Computed values

| Compound | Space group | Functional | Cell volume per atom [Å^3/atom] |
|---|---|---|---|
| barium cobalt germanide BaCo2Ge2 | I4/mmm | r2SCAN | 20 |
| Sr2SeCl2 | P-3m1 | r2SCAN | 30 |
| cubic antiperovskite Sr3PN | - | r2SCAN+rVV10 | 25 |
| gold gallium selenide AuGaSe2 | I-42d | r2SCAN+rVV10 | 24 |
| ordered Cs0.5Li0.5Cl | P4/nmm | r2SCAN | 29 |
| intermetallic Zr2Be17 | R-3m | r2SCAN | 9 |
| kesterite Cu2BeSnSe4 | - | r2SCAN | 22 |
| AgBr2Cl | P21/m | r2SCAN | 28 |
| La2RhSi3 | P6/mmm | r2SCAN | 22 |
| K2S2 (potassium disulfide) | P-62m | r2SCAN+rVV10 | 30 |
| sodium palladium indium oxide Na3PdIn3O8 | C2/m | r2SCAN | 13 |
| intermetallic Fe8Pt | I4/mmm | r2SCAN | 12 |